First-principles data

| compound | symmetry | case | theory | remark | result |
|---|---|---|---|---|---|
| a-InGaZnO$_{4}$ obtained at a quenching rate of 3 K ps⁻¹ | - | O atom (bonded to 1 In and 2 Ga; 3.86 Å from the defect) at an O vacancy (charge +2; the missing O was bonded to 1 In, 1 Ga and 1 Zn; nearest metals Zn at 2.3 Å, Zn at 2.8 Å, Ga at 3.0 Å, Ga at 3.0 Å and In at 3.2 Å) | LAK on r²SCAN geometries | such values missed their lab check; a learned potential made the glass | oxygen-17 quadrupolar coupling C_Q 3.77 MHz |
| nitrogen substituting for oxygen in amorphous In$_{2}$O$_{3}$ | - | charge +1, as N bonded to an O, with O bonded to In at 2.07 Å, and N bonded to In at 2.11 Å, In at 2.13 Å, In at 2.20 Å | DFT (r2SCAN) | a learned potential made the glass; in a larger cell the conduction band may take its electrons | O-N bond length 1.447 Å; maximum harmonic wavenumber ν̃_max of the defect atoms, host held fixed 861 cm⁻¹; net charge on that O (Bader partitioning) -0.80 e; net charge on that N (Bader partitioning) -0.82 e |
| clean Mo(110) surface | - | reaction C3H9Si* + H2 → C3H10Si + H* at a full inhibitor layer of chlorotrimethylsilane (bound by SiMe3Cl → SiC3H9* + Cl*; 2.0 per nm²), 1.54 nm² surface unit cell | r²SCAN+rVV10 | this method missed its lab check on layers' densities and losses | E(separated products) − E(separated reactants) 0.48 eV |
| rutile GeO$_{2}$ | P4$_{2}$/mnm, no. 136 | point defect In$_{Ge}$, using elemental reference phases for the atomic chemical potentials | hybrid DFT (HSE06) | not checked against measurements | midgap formation energy 2.11 eV; most stable charge state with the Fermi level at midgap -1 e; E$_{form}$ at the VBM (q = 0) 3.78 eV; E$_{form}$ at the VBM (q = -1) 4.01 eV |
| amorphous phase of In-Ga-Zn-O with 2:1:2 cation stoichiometry | - | O atom (bonded to 2 In and 1 Ga; 3.92 Å from the defect) at interstitial H (charge -1; as H on metal; nearest metals In at 1.8 Å, Zn at 1.8 Å, In at 3.0 Å, Zn at 3.1 Å and Zn at 3.2 Å) | DFT (r2SCAN) | such values missed their lab check; a learned potential made the glass; usually not the lowest form at this charge | oxygen-17 quadrupolar coupling C_Q 5.33 MHz; quadrupole asymmetry parameter η 0.64 |
| monoclinic HfO2 | P21/c | Ru on Hf's site, net spin 2 μB at charge +2 and 3 μB at charge +1 | HSE06 + one-dimensional multiphonon theory | a lower electronic state was found; the host also self-traps holes; such values missed their lab check badly, and real capture can be far faster | hole trapping cross-section at room temperature, direct multiphonon mechanism, trap charge +1 before capture 1e-20 cm²; hole trapping cross-section at 150 K, direct multiphonon mechanism, trap charge +1 before capture 6.8e-23 cm²; hole trapping cross-section at 450 K, direct multiphonon mechanism, trap charge +1 before capture 9.3e-20 cm²; hole trapping coefficient at room temperature via direct multiphonon emission, trap charge state +1 prior to capture 6.7e-14 cm³/s; activation energy of the hole capture cross section near 300 K for charge state +1 0.16 eV |
| hydroxylated monoclinic ZrO2(-111), with 4.5 bridging OH per nm² | - | Mo(CO)6 adsorbed, 1.33 nm² cell | transition-state theory on r²SCAN+rVV10 | not checked against measurements | activation energy for molecular desorption from the Arrhenius equation at 250 °C 0.61 eV; log₁₀ of the Arrhenius prefactor for desorption of the intact molecule, in s⁻¹, at 250 °C 17.0; log10 of the rate constant for non-dissociative desorption in s⁻¹ at 150 °C 9.8; log10 of the rate constant for non-dissociative desorption in s⁻¹ at 250 °C 11.2; log10 of the rate constant for non-dissociative desorption in s⁻¹ at 350 °C 12.1; log10 of the rate constant for non-dissociative desorption in s⁻¹ at 450 °C 12.7 |
| transfer of C$_{2}$H$_{5}$ from adsorbed Ru(C$_{2}$H$_{5}$) to the Ru(0001) surface, leaving a Ru adatom | - | - | optB88-vdW//rev-vdW-DF2 | the same calculation in rev-vdW-DF2 missed its lab check | activation energy from the adsorbed reactant 0.54 eV |
| OH-terminated amorphous Al$_{2}$O$_{3}$ (7.2 OH nm⁻²) | - | reaction [C6H4N3]* + MoO2Cl2 → Cl* + [C6H4N3]MoO2Cl at a full inhibitor layer of benzotriazole (bound by benzotriazole + OH* → C6H4N3* + H2O; 3.6 per nm²), 1.11 nm² surface unit cell | ωB97M-V//r²SCAN+rVV10 | not checked against measurements; from a constrained structure, not a true saddle; one patch of a glass that a learned potential made; the slab has a lower form; the top may be a constrained point on the way into the layer | saddle-point energy relative to the isolated reactants 1.25 eV; ΔE‡ (from the adsorbed state) 1.80 eV |
| orthorhombic La$_{3}$Li$_{4}$Ge$_{4}$ | Immm, no. 71 | crystal structure from r²SCAN, cell edges a, b, c in order of increasing length | hybrid DFT (HSE06) | - | average Fermi velocity 5.26 ×10⁵ m/s |
| gas-phase dissociative electron attachment e⁻ + HfCp2Br → HfCpBr⁻ + Cp | - | - | B2GP-PLYP-D3(BJ)//ωB97X-D3(BJ) | not checked against measurements | thermodynamic threshold energy at 0 K 4.04 eV |
| alpha-quartz SiO2 | P3221 | Ga on Si's site next to N on O's site, charge 0, spin 1, about C1 symmetry, nucleus: Ga with 3 O at 1.76 to 1.77 Å and 1 N at 2.00 Å, part of the defect, 2.0 Å from the atom with the most spin | DD-PBE0 on HSE06 geometries | - | nuclear quadrupole coupling constant (NQCC) of gallium-69 54.2 MHz; Voronoi atomic spin population ρ -0.002 electrons |